## Pb2SSe (I41/amd), (110) surface, 10.6 Å film
HISS+SOC results
CBM depth below vacuum: 4.78 eV

## trigonal Tl2ZrF6 (#164), (10-10) surface, 21.0 Å slab
r²SCAN results
CBM depth below vacuum: 1.90 eV

## orthorhombic CaZrO3 (Pnma), (001) surface, 5.6 Å film
HSE03 results
CBM depth below vacuum: 1.91 eV

## rhombohedral Zn2STe (#160), (11-20) surface, 8.1 Å slab
HSE06@PBE results
CBM depth below vacuum: 3.32 eV

## orthorhombic Cd4ZnSe2Te3 (#44), (0 1 0) surface, 4.4 Å slab
BEEF-vdW results
CBM depth below vacuum: 3.94 eV

## monoclinic BiTe2 (#12), 2D sheet, 1L
r2SCAN+D3(BJ) results
CBM depth below vacuum: 4.14 eV

## monoclinic Bi2Ti2O7 (bismuth pyrotitanate) (#12), (1 1 0) surface, 16.7 Å slab
LDA results
CBM depth below vacuum: 3.99 eV

## trigonal KBiS2 (potassium bismuth sulfide) (#164), (10-10) surface, 10.5 Å slab
r²SCAN results
CBM depth below vacuum: 3.28 eV

## Ga2SeS, N(S) center in a sheet, 1/8 substitution
HSE06 results
CBM depth below vacuum: 5.33 eV

## Cd3HgO4 (Pmn21), (110) surface, 9.6 Å film
r²SCAN results
CBM depth below vacuum: 5.35 eV

## CdSn2O2Br2 (C2/m), sheet, 1 layer
LDA results
CBM depth below vacuum: 3.71 eV

## tetragonal CeCo2Ge2 (#139), (1 0 0) surface, 4.0 Å slab
rMS-RPBEl results
CBM depth below vacuum: 3.83 eV

## monoclinic InAl3P3As (#8), (0 1 0) surface, 9.9 Å slab
r2SCAN+D3(BJ)-ATM results
CBM depth below vacuum: 4.38 eV

## trigonal CoAs2O6 (#162), (10-11) surface, 12.1 Å slab
r²SCAN results
remark: not the ground state
CBM depth below vacuum: 5.14 eV

## MnGa2O4 (C2/m), (110) surface, 5.7 Å film
LDA results
remark: not the ground state
CBM depth below vacuum: 4.37 eV

## rhombohedral RbTmO2 (#166), (11-20) surface, 3.4 Å slab
mBEEF results
CBM depth below vacuum: 2.64 eV